We ran MS1 on Si at the Ga position (SiGa) (site 3 of 4) in monoclinic Ga4In3PAs6 in Cm, No. 8 (1 in 12) (remark: doubtful: it includes the strain energy of another functional's geometry) and found that its substitution energy is 1.4 eV.

When Pd at the Au position (PdAu) (5-fold site) in orthorhombic BiGa4Au3Sr2 in C222, No. 21 (1 in 9) is calculated with PET-MAD-S 1.6 (machine-learned potential), the substitution energy is -0.3 eV.

We ran MACE-MPA-0 (machine-learned potential) on Br substituting for O in BaCu2O2 in I41/amd (1 in 12) and found that its substitution energy is 2.4 eV.

When Hf at the Y position (HfY) in tetragonal ScY2Te2 in P4/mbm, No. 127 (1 in 12) is calculated with r2SCAN, the substitution energy is 1.7 eV.

When Zn at the In position (ZnIn) in monoclinic In2Ag7Au3 in P2/m, No. 10 (1 in 4) is calculated with SevenNet-0 (machine-learned potential), the substitution energy is 0.3 eV.

We ran r²SCAN-L on Se substituting for S (2-fold site) in stibnite Sb2S3 in Pnma (1 in 24) (remark: doubtful: it includes the strain energy of another functional's geometry) and found that its substitution energy is 0.1 eV.

When Pb at the Ta position (PbTa) (next to 4 Mo and 4 W) in orthorhombic MoW3Ta4 in Pmmm, No. 47 (1 in 16) is calculated with OFR2 (remark: doubtful: it includes the strain energy of another functional's geometry), the substitution energy is 2.5 eV.

We ran SCAN+rVV10 on Mg at the Ag position (MgAg) in monoclinic Bi2AgO3F in P2_1/m, No. 11 (1 in 4) (remark: doubtful: it includes the strain energy of another functional's geometry) and found that its substitution energy is -3.1 eV.

When Ir substituting for Cu in Ti4Cu2O in Fd-3m (1 in 8) is calculated with r2SCAN, the substitution energy is -1.5 eV.

When Ba substituting for Ca in CaMgSc4O8 in R3m (1 in 4) is calculated with SevenNet-0+D3(BJ) (machine-learned potential), the substitution energy is 3.0 eV.

We ran PET-OMat-S (machine-learned potential) on Cu at the Al position (CuAl) (next to 4 Al and 8 Ni) in orthorhombic Al3Ni5 in Cmmm, No. 65 (1 in 12) and found that its substitution energy is 1.2 eV.

We ran PBEsol on Ir substituting for Pb in tetragonal PbTiO3 in P4mm (1 in 8) and found that its substitution energy is 3.8 eV.

When Hg at the In position (HgIn) in phi-In2Ag in I4/mcm, No. 140 (1 in 16) is calculated with MACE-MPA-0 (machine-learned potential), the substitution energy is 0.1 eV.

When Te at the Cu position (TeCu) in chalcopyrite copper aluminum sulfide (1 in 8) is calculated with MACE-MPA-0 (machine-learned potential), the substitution energy is 2.7 eV.

We ran GAM on P at the S position (PS) (next to 2 In and 1 Sc) in monoclinic InScS3 in Cc, No. 9 (1 in 18) (remark: doubtful: it includes the strain energy of another functional's geometry) and found that its substitution energy is 2.4 eV.

We ran r2SCAN on C at the N position (CN) (site 4 of 4) in rhombohedral GaIn5N6 in R3, No. 146 (1 in 12) and found that its substitution energy is 3.2 eV.